{"compound": "RbAuC2", "space_group": "P4/mmm", "system": "(110) surface, 6.3 Å film", "method": "LDA", "remark": "doubtful: it includes the strain energy of another functional's geometry", "E_surf [J/m²]": 0.27}
{"compound": "Ba2TbNbO6", "space_group": "I4/m", "system": "(100) surface, 11.9 Å film", "method": "r2SCAN", "E_surf [J/m²]": 1.10}
{"compound": "ZrAuZn₂ intermetallic", "space_group": "Fm3̄m, #225", "system": "(110) face, slab thickness = 9.0 Å", "method": "r2SCAN", "E_surf [J/m²]": 1.14}
{"compound": "WNb₂CN₂(112̄0) surface", "space_group": "P6̄m2, #187", "system": "slab thickness = 5.9 Å", "method": "HSE06", "remark": "doubtful: it includes the strain energy of another functional's geometry", "E_surf [J/m²]": 3.10}